First-principles data

[HISS] monoclinic ZrO2, Sn-on-Zr substitution, spin state with total moment 1 μB for defect charge -1 and 0 μB for defect charge -2 (remark: one charge is never the lowest (negative U)): mass-weighted displacement ΔQ between the charge states (-1/-2) = 2.04 amu^½ Å, largest displacement of an atom between the charge states (-1/-2) = 0.20 Å
[DD-r²SCAN] Si, pair made of interstitial O and interstitial F, spin state with total moment 0 μB for defect charge +1 and 1 μB for defect charge 0 (remark: one charge is never the lowest (negative U)): mass-weighted displacement ΔQ between the charge states (+1/0) = 2.92 amu^½ Å, largest displacement of an atom between the charge states (+1/0) = 0.44 Å
[HISS] α-quartz GeO2 [P3121], vacancy of Ge, net spin 1 μB at charge -1 and 0 μB at charge -2, in a metastable form at charge -1 (remark: one charge is never the lowest (negative U)): mass-weighted displacement ΔQ between the charge states (-1/-2) = 7.59 amu^½ Å, largest displacement of an atom between the charge states (-1/-2) = 1.07 Å
[DFT-r2SCAN] α-quartz SiO2 [P3221], C on Si's site next to interstitial H, net spin 1 μB at charge 0 and 0 μB at charge -1, in a metastable form at charge -1 (remark: it has rearranged away from the named sites; one charge is never the lowest (negative U)): mass-weighted displacement ΔQ between the charge states (0/-1) = 2.81 amu^½ Å, largest displacement of an atom between the charge states (0/-1) = 0.45 Å
[DFT-r2SCAN] h-BN [P63/mmc], B-on-N antisite defect, spin state with total moment 0 μB for defect charge 0 and 1 μB for defect charge -1: mass-weighted displacement ΔQ between the charge states (0/-1) = 1.15 amu^½ Å, largest displacement of an atom between the charge states (0/-1) = 0.11 Å
[DFT-HSE06] interstitial H near the interface of HfO2 on Ge(001), 1.4 Å into the amorphous HfO2 from interface 2, the lower (001) face of Ge against HfO2, bonded to 1 O at charge +1, bonded to 2 Hf at charge -1 (remark: one site in one model; one charge is only metastable; includes a wider rearrangement of the stack; its depth differs with its charge; this method missed its lab check; includes rebonding): mass-weighted displacement ΔQ between the charge states (+1/-1) = 15.4 amu^½ Å
[DD-r²SCAN] diamond (C), substitutional Au, spin state with total moment 2 μB for defect charge -1 and 1 μB for defect charge -2: mass-weighted displacement ΔQ between the charge states (-1/-2) = 1.23 amu^½ Å, largest displacement of an atom between the charge states (-1/-2) = 0.08 Å
[DD-r²SCAN] fluorite CaF2, La-on-Ca substitution, N↑ − N↓ equivalent to 1 μB at q = 0 and 0 μB at q = -1, higher-lying local minimum at q = 0: mass-weighted displacement ΔQ between the charge states (0/-1) = 2.19 amu^½ Å, largest displacement of an atom between the charge states (0/-1) = 0.21 Å
[HISS] alpha-Al2O3 [R-3c], pair made of interstitial H and a C-on-O substitution, spin state with total moment 1 μB for defect charge 0 and 0 μB for defect charge -1: mass-weighted displacement ΔQ between the charge states (0/-1) = 1.63 amu^½ Å, largest displacement of an atom between the charge states (0/-1) = 0.59 Å
[HISS] InGaZnO4 [P2/m], pair made of an O interstitial and a W-on-In substitution, ordered-cation cell, In site, coordination number 6 (O), d_avg = 2.19 Å, M = 1 μB (q = +2), M = 0 μB (q = +1), metastable at q = +1 (remark: one charge is never the lowest (negative U)): mass-weighted displacement ΔQ between the charge states (+2/+1) = 5.05 amu^½ Å, largest displacement of an atom between the charge states (+2/+1) = 0.24 Å
[DFT-HSE06] wurtzite AlN [P63mc], Au on Al's site, net spin 2 μB at charge 0 and 1 μB at charge -1: mass-weighted displacement ΔQ between the charge states (0/-1) = 1.87 amu^½ Å, largest displacement of an atom between the charge states (0/-1) = 0.11 Å
[DD-r²SCAN] GaN, pair made of a Ca-on-Ga substitution and a B-on-Ga substitution, spin state with total moment 2 μB for defect charge +1 and 1 μB for defect charge 0 (remark: the same atoms are lower as another defect): mass-weighted displacement ΔQ between the charge states (+1/0) = 1.93 amu^½ Å, largest displacement of an atom between the charge states (+1/0) = 0.14 Å
[DFT-r2SCAN] monoclinic Ga2O3, pair made of an O vacancy and a Ca-on-Ga substitution, 3 Ga around the O site (mean 1.91 Å) and 6 O around the Ga site (mean 2.00 Å), M = 1 μ_B for charge +2, 0 μ_B for charge +1, charge +2 in its metastable form (remark: one charge would lose its carrier to a band): mass-weighted displacement ΔQ between the charge states (+2/+1) = 0.82 amu^½ Å, largest displacement of an atom between the charge states (+2/+1) = 0.05 Å
[DFT-HSE06] m-HfO2, pair made of a Zr-on-Hf substitution and a La-on-Hf substitution, spin state with total moment 1 μB for defect charge 0 and 0 μB for defect charge -1: mass-weighted displacement ΔQ between the charge states (0/-1) = 3.57 amu^½ Å, largest displacement of an atom between the charge states (0/-1) = 0.24 Å
[DFT-r2SCAN] bixbyite In2O3 [Ia-3], Se on O's site, net spin 0 μB at charge +2 and 1 μB at charge +1 (remark: one charge is never the lowest (negative U)): mass-weighted displacement ΔQ between the charge states (+2/+1) = 5.48 amu^½ Å, largest displacement of an atom between the charge states (+2/+1) = 0.37 Å
[HISS] rutile SnO2, Ga-on-Sn substitution, N↑ − N↓ equivalent to 2 μB at q = +1 and 1 μB at q = 0, higher-lying local minimum at q = 0: mass-weighted displacement ΔQ between the charge states (+1/0) = 3.58 amu^½ Å, largest displacement of an atom between the charge states (+1/0) = 0.20 Å
[DFT-r2SCAN] zincblende ZnS [F-43m], Cr-on-Zn substitution, spin state with total moment 4 μB for defect charge 0 and 5 μB for defect charge -1: mass-weighted displacement ΔQ between the charge states (0/-1) = 2.24 amu^½ Å, largest displacement of an atom between the charge states (0/-1) = 0.09 Å
[DD-r²SCAN] zircon-type HfSiO4, Co-on-Hf substitution, spin state with total moment 4 μB for defect charge -1 and 3 μB for defect charge -2: mass-weighted displacement ΔQ between the charge states (-1/-2) = 2.29 amu^½ Å, largest displacement of an atom between the charge states (-1/-2) = 0.17 Å
[HISS] hexagonal La2O3, Sb-on-La substitution, spin state with total moment 0 μB for defect charge 0 and 1 μB for defect charge -1 (remark: one charge is never the lowest (negative U)): mass-weighted displacement ΔQ between the charge states (0/-1) = 6.91 amu^½ Å, largest displacement of an atom between the charge states (0/-1) = 0.54 Å
[HISS] HfZrO4 [Pc], N-on-O substitution, at an O site coordinated by 2 Hf and 2 Zr (mean distance 2.19 Å), magnetic moment 1 μB in charge state +4 and 0 μB in charge state +3 (remark: it has rearranged away from the named sites; one charge is never the lowest (negative U)): mass-weighted displacement ΔQ between the charge states (+4/+3) = 3.16 amu^½ Å, largest displacement of an atom between the charge states (+4/+3) = 0.17 Å
[HISS] tetragonal SrTiO3 [I4/mcm], Ti vacancy, N↑ − N↓ equivalent to 1 μB at q = -1 and 0 μB at q = -2, higher-lying local minimum at q = -2 (remark: one charge is never the lowest (negative U); depends on the cell's size; may include a distortion of the host itself): mass-weighted displacement ΔQ between the charge states (-1/-2) = 2.90 amu^½ Å, largest displacement of an atom between the charge states (-1/-2) = 0.24 Å
[DFT-r2SCAN] 4H-SiC [P63mc], pair made of a Si vacancy and an Al-on-Si substitution, first defect on the hexagonal (h) and second on the cubic (k) Si site, net magnetic moment 3 μB when the charge is -2 and 2 μB when it is -3 (remark: the spin is unsure; the pair isn't bound at some charges): mass-weighted displacement ΔQ between the charge states (-2/-3) = 0.72 amu^½ Å, largest displacement of an atom between the charge states (-2/-3) = 0.06 Å
[DFT-r2SCAN] InP, Pd-on-In substitution, spin state with total moment 2 μB for defect charge -1 and 1 μB for defect charge -2 (remark: the spin is unsure; one charge would lose its carrier to a band): mass-weighted displacement ΔQ between the charge states (-1/-2) = 2.87 amu^½ Å, largest displacement of an atom between the charge states (-1/-2) = 0.10 Å
[HISS] wurtzite BeO [P63mc], interstitial H, N↑ − N↓ equivalent to 0 μB at q = +1 and 1 μB at q = 0, higher-lying local minimum at q = +1 (remark: one charge is never the lowest (negative U)): mass-weighted displacement ΔQ between the charge states (+1/0) = 1.62 amu^½ Å, largest displacement of an atom between the charge states (+1/0) = 0.87 Å